Simulation summary

B2GP-PLYP-D3(BJ)//ωB97X-D3(BJ) run on SO₂F + F⁻ channel of DEA to gaseous SO₂F₂ (remark: not checked against measurements) finished: thermochemical onset at 0 K = 1.03 eV
r²SCAN-D4//ωB97X-D3(BJ) run on gas-phase ion-pair formation e⁻ + SiH3Me → SiH3⁺ + CH3⁻ + e⁻ (remark: not checked against measurements) finished: thermochemical onset at 0 K = 11.92 eV
PBE0-D3(BJ)//ωB97X-D3(BJ) run on gas-phase dissociative electron attachment e⁻ + ZrF2(NMe2)2 → ZrF2(NMe2) + NMe2⁻ (remark: not checked against measurements) finished: thermochemical onset at 0 K = 3.22 eV
r²SCAN-D4//ωB97X-D3(BJ) run on gas-phase dissociative electron attachment e⁻ + InH2Ph → InH2 + Ph⁻ (remark: not checked against measurements) finished: thermochemical onset at 0 K = 2.04 eV
PBE0-D3(BJ)//ωB97X-D3(BJ) run on the gas-phase ion-pair formation e⁻ + SnF4(C2H4) → SnF3(C2H4)⁺ + F⁻ + e⁻ (remark: not checked against measurements) finished: thermochemical onset at 0 K = 9.28 eV
ωB97M-V//ωB97X-D3(BJ) run on the gas-phase ion-pair formation e⁻ + GeF4(OMe2) → GeF4⁻ + Me2O⁺ + e⁻ (remark: not checked against measurements) finished: thermochemical onset at 0 K = 8.71 eV
PBE0-D3(BJ)//ωB97X-D3(BJ) run on gas-phase dissociative ionization e⁻ + HfMe4 → HfMe3 + CH3⁺ + 2 e⁻ (remark: not checked against measurements) finished: thermochemical onset at 0 K = 13.42 eV
B2GP-PLYP-D3(BJ)//ωB97X-D3(BJ) run on the gas-phase dissociative electron attachment e⁻ + MnBr(CO)2 → Mn(CO)2 + Br⁻ (remark: not checked against measurements; spin-contaminated) finished: thermochemical onset at 0 K = 0.10 eV
r²SCAN-D4//ωB97X-D3(BJ) run on the gas-phase dissociative electron attachment e⁻ + HfFCl3 → HfCl3⁻ + F (remark: not checked against measurements) finished: thermochemical onset at 0 K = 5.76 eV
r²SCAN-D4//ωB97X-D3(BJ) run on gas-phase ion-pair formation e⁻ + Co(C2Me2)(CO)(NO) → Co(C2Me2)(NO)⁻ + CO⁺ + e⁻, C2Me2: 2-butyne (remark: not checked against measurements) finished: thermochemical onset at 0 K = 14.71 eV
PBE0-D3(BJ)//ωB97X-D3(BJ) run on reaction RuO₂Br₂(g) + e⁻ → RuOBr₂⁺(g) + O⁻(g) + e⁻ (remark: not checked against measurements) finished: thermochemical onset at 0 K = 11.71 eV
r²SCAN-D4//ωB97X-D3(BJ) run on gas-phase dissociative ionization e⁻ + Co(CO)2(NO)(NCMe) → Co(CO)2(NCMe)⁺ + NO + 2 e⁻, NCMe: acetonitrile (remark: not checked against measurements) finished: thermochemical onset at 0 K = 8.70 eV